First-principles data

HISS predicts that O_i in a-In-Ga-Zn-O (In:Ga:Zn = 3:2:1) (at a site where it rests at charge 0 as a peroxide ion, with O bonded to Ga at 1.89 Å, Ga at 2.06 Å, and O bonded to Ga at 2.08 Å, In at 2.15 Å, In at 2.34 Å) (remark: a learned potential made the glass; not checked against measurements, and a related check on crystals missed; a single hole may be bound too weakly; one site in one model) has a (0/−) acceptor level below the conduction band of 0.82 eV, a (−/2−) double acceptor level below the conduction band of 1.44 eV, an acceptor ionization energy (0/−) of 2.67 eV and a (−/2−) double acceptor level above the valence band of 2.05 eV.
DD-PBE0 on HSE06 geometries gives a Cl atom occupying a N lattice site (Cl_N) in wurtzite AlN in P63mc (charge -1, spin 1/2, about Cs symmetry, nucleus: Cl with 4 Al at 2.10 to 2.36 Å, part of the defect, 2.31 Å from the atom with the most spin) (remark: the sign means little, as η is near 1) an eQV_zz/h for ³⁵Cl of -2.08 MHz.
r²SCAN+rVV10 gives the reaction InCl3(g) → InCl2* + Cl* (dissociative adsorption) at the two atoms of one dimer (bare Si and bare Si) on Si(001) 2x1 (rest of the surface covered with H) (periodic cell with a 2.36 nm² cross section) a newly formed In–Si bond distance in the final state of 2.55 angstrom and a newly formed Cl–Si bond distance in the final state of 2.12 angstrom.
r2SCAN predicts that a complex of a Nb atom occupying a Hf lattice site and a vacant O site (Nb_Hf–Va_O) in baddeleyite-type HfO2 (on O bonded to 4 Hf at 2.20 Å on average, magnetization 1 μB per cell at charge 0 and 2 μB per cell at charge -1) (remark: the host also self-traps holes; such values missed their lab check) has a PL FWHM (0 K, hole capture, initial charge -1) of 0.49 eV.
B3LYP-D4/C-PCM with 12 explicit outer waters predicts that aqueous [MoO2F2(H2O)2] (octahedral, singlet) has an av. Mo–F bond distance of 1.903 angstrom, a mean bond length ⟨Mo–O_oxo⟩ of 1.702 angstrom, an average Mo–O distance to the coordinated water molecules of 2.289 angstrom, a number of hydrogen bonds accepted from the solute by outer-shell water molecules of 4 and a number of H-bonds accepted from outer-shell waters of 4.
RPBE gives the Σ3 (112)[1-10] symmetric tilt CSL boundary in CsCl-type IrAl with Al substituted by Ir (antisite atoms at a planar density of 1 per 0.88 nm²) (remark: not checked against measurements) a Rice-Wang embrittlement energy per antisite atom, negative if embrittling, antisite atom at the most stable site of either fracture surface of 0.57 eV.
HSE06 on r²SCAN geometries predicts that a Ga atom (bonded to 4 O; to 5 O without the defect; 2.24 Å from the defect) at an O vacancy holding one H (charge -1; as H on metal; the missing O was bonded to 1 In, 2 Ga and 1 Zn; nearest metals Ga at 2.0 Å, Zn at 2.0 Å, Ga at 2.2 Å, In at 2.4 Å and Zn at 3.3 Å) in InGaZnO4 (amorphous) (remark: such values missed their lab check; a learned potential made the glass; it may ionize in a larger cell; metals trap two of the electrons, and in HSE06 such forms are almost never as stable as charge +1) has a NQCC C_Q for Ga-71 of 19.0 MHz.
r²SCAN+rVV10//rev-vdW-DF2 predicts that O2 dissociation (O2* → 2 O*) on Ru(0001) with 5.9 preadsorbed C2H5 per nm² (simulation cell of 1.02 nm² in the surface plane) (remark: the same calculation in rev-vdW-DF2 missed its lab check on clean surfaces' barriers; no saddle was found on the path; the top lies below the separated reactants or products) has a highest energy on the proposed pathway, referenced to products adsorbed on separate slabs of 4.20 eV.
PBEsol (partly with r²SCAN force constants) + T-matrix and Boltzmann transport gives a Li atom occupying a Si lattice site (Li_Si) in beta-Si3N4 (defects of charge -3 at 1×10²⁰ cm⁻³, no scattering by free electrons or holes, mean over crystal directions) (remark: the same calculation in r2SCAN missed its lab check on dopants that give free carriers; this method makes the pure crystal's conductivity far too high) a lattice thermal conductivity at 300 K with defect scattering from the mass difference only of 142 W/m·K.
r²SCAN+rVV10 gives the reaction Mo(CO)6 → Mo(CO)5* + CO at a full inhibitor layer of (dimethylamino)trimethylsilane (bound by SiMe3(NMe2) + H* → SiC3H9* + C2H7N; 2.8 per nm²), less one molecule per cell, on amorphous SiO2 with 4.1 OH per nm² (1.45 nm² cell) (remark: not checked against measurements; one patch of a glass that a learned potential made; the slab has a lower form) an ETS − E(separated reactants) of 0.80 eV, a reaction barrier from the adsorbed state of 1.40 eV, a ΔETS = ETS(with inhibitor) − ETS(without inhibitor), best site on each surface of 0.43 eV, an energy of the adsorbed products relative to the separated reactants of 0.53 eV and a reaction energy to the fully separated products, referenced to the separated reactants of 0.72 eV.
a collision-limit estimate on PBE0-D3(BJ) gives the gas-phase reaction B(iPr)3 → B(iPr)2 + iPr (remark: not checked against measurements) a common logarithm of an upper bound on the high-pressure-limit rate constant in s⁻¹ at 200 °C of -20.7, a common logarithm of an upper bound on the high-pressure-limit rate constant in s⁻¹ at 300 °C of -13.4 and a common logarithm of an upper bound on the high-pressure-limit rate constant in s⁻¹ at 400 °C of -8.3.
r2SCAN gives an isolated 1.79 nm thick (100) slab of Cu in Fm-3m (conduction along [001] at 300 K, 10 atomic planes thick) (remark: not checked against measurements) a width-normalized ballistic conductance at ΔEF = -0.2 eV of 23.3 G₀/nm, a width-normalized ballistic conductance at ΔEF = -0.1 eV of 24.0 G₀/nm, a width-normalized ballistic conductance at ΔEF = +0.1 eV of 25.4 G₀/nm and a width-normalized ballistic conductance at ΔEF = +0.2 eV of 25.6 G₀/nm.
HSE06 on r²SCAN geometries predicts that a Ga atom (bonded to 4 O; 1.94 Å from the defect) at an O vacancy (charge 0; the missing O was bonded to 3 Ga; nearest metals Ga at 1.4 Å, Ga at 1.7 Å, Ga at 1.9 Å, Zn at 3.5 Å and Zn at 3.5 Å) in amorphous multicomponent oxide with In, Ga and Zn cations in a mole ratio of 1:3:2 (remark: such values missed their lab check; a learned potential made the glass) has a NQCC C_Q for Ga-71 of 28.7 MHz.
HISS gives N on O's site in amorphous In-Ga-Zn oxide (In:Ga:Zn = 1:1:2) (at an O site originally bonded to Ga at 1.84 Å, Ga at 1.88 Å, Zn at 1.97 Å) (remark: a learned potential made the glass; not checked against measurements, and a related check on crystals missed; a single hole may be bound too weakly; one site in one model; includes a lasting rearrangement of the glass) a donor ionization energy (+/0) of 0.83 eV and a (+/0) donor level above the valence band of 2.60 eV.
PBEsol gives the Ruddlesden-Popper phase Sr2TiO4 ((001) film at -3% biaxial strain, space group Cmce, the ideal Ruddlesden-Popper cell's axes a ≤ b) (remark: not checked against measurements) a lattice constant a of 3.756 angstrom, a b of 3.756 angstrom, a lattice parameter c of 12.846 angstrom, a formula-unit volume of 90.60 Å^3 and a mean metal–anion–metal bridging angle between octahedra of 166.9 °.
r²SCAN+SOC + Boltzmann transport with a constant mean free path predicts that CuAl2-type Zr2Rh (relaxed using the r2SCAN functional) (remark: not checked against measurements; the lattice has imaginary phonons at 295 K in one or more functionals) has a transverse ordinary magnetoresistance Δρ/ρ0 (three-axis mean, B × mean free path = 100 T·nm) of 2.0 %, a transverse ordinary magnetoresistance Δρ/ρ0 (three-axis mean, B × mean free path = 1000 T·nm) of 57 %, a longitudinal orbital magnetoresistance Δρ/ρ at Bℓ = 100 T nm, averaged over three axes of 0.95 % and a longitudinal orbital magnetoresistance Δρ/ρ at Bℓ = 1000 T nm, averaged over three axes of 22 %.
B2GP-PLYP-D3(BJ)//ωB97X-D3(BJ) predicts that the gas-phase dissociative electron attachment e⁻ + InMe2(GeH3) → InMe(GeH3) + CH3⁻ (remark: not checked against measurements) has a 0 K thermochemical limit for the reaction of 2.63 eV.
r²SCAN+rVV10//rev-vdW-DF2 gives the reaction Ti(N(CH3)2)2(NH)* → Ti(N(CH3)2)2N* + H* on N/Ti-terminated TiN(100) (remark: the same calculation in rev-vdW-DF2 missed its lab check) an activation energy (Ea) relative to the adsorbed reactant state of 1.16 eV.
LAK + Boltzmann transport with a constant mean free path predicts that the tantalum iron phosphide TaFeP in Pnma (r2SCAN-relaxed structure, b < a < c) (remark: not checked against measurements) has a transverse ordinary magnetoresistance Δρ/ρ0 (three-axis mean, B × mean free path = 100 T·nm) of 1.3 %, a transverse ordinary magnetoresistance Δρ/ρ0 (three-axis mean, B × mean free path = 1000 T·nm) of 50 %, a longitudinal orbital magnetoresistance Δρ/ρ at Bℓ = 100 T nm, averaged over three axes of 0.56 % and a longitudinal orbital magnetoresistance Δρ/ρ at Bℓ = 1000 T nm, averaged over three axes of 13 %.
PBE0-D3(BJ) gives the gas-phase reaction MoCl5(OMe) → MoCl5 + OMe (remark: not checked against measurements) a bond dissociation enthalpy, ΔH_298 of 174.9 kJ mol⁻¹ and a reaction entropy at 298 K and 1 bar of 173 J/(mol K).
HSE06 predicts that interstitial O (O_i) in α-Al2O3 in R-3c (charge +2, spin 1, about C1 symmetry, nucleus: O with 4 Al at 1.83 to 2.04 Å, 4.7 Å from the atom with the most spin) (remark: a lower, rearranged state exists; the ground state is unsure) has an isotropic hyperfine parameter a for ¹⁷O of -2.74 MHz, an anisotropic part b of the ¹⁷O hyperfine interaction (A∥ = a_iso + 2b) of -3.91 MHz, a CQ(¹⁷O) of 2.26 MHz, a quadrupole asymmetry parameter of 0.64, an atomic spin population (Voronoi partitioning) of 0.042 electrons and a spin-up minus spin-down s occupation in the atom's PAW sphere of 0.001 electrons.
r²SCAN+rVV10 predicts that the reaction Sr-O + H2O → Sr-OH + H-O of one molecule with one Sr-O bond in amorphous phase of SrTiO3 (at one 2.41 Å bond picked for a low product, with the attacked Sr bonded to 7 O, and the leaving O to 1 Ti and 3 Sr at angles of 98°, 112° and 116° to the bond) (remark: a learned potential made the glass; other bonds change too) has a zero-point contribution to the precursor-state energy (referenced to the gas-phase molecule and pristine glass) of 0.07 eV.
r2SCAN gives In diffusing interstitially in tungsten silicide WSi2 in I4/mmm (remark: not checked against measurements; a lower, disordered structure isn't counted) an Em in the (001) plane of 2.06 eV and an upper bound on the barrier to 3D long-range migration, Em of 3.72 eV.
r2SCAN predicts that interstitial F in amorphous In-Ga-Zn oxide (In:Ga:Zn = 1:4:1) (charge -1, as a fluoride ion, with F bonded to Zn at 2.06 Å, Zn at 2.14 Å, In at 2.20 Å) (remark: a learned potential made the glass) has a highest harmonic vibrational frequency of the defect atoms (host fixed) of 382 cm^-1 and a Bader charge of that F of -0.79 e.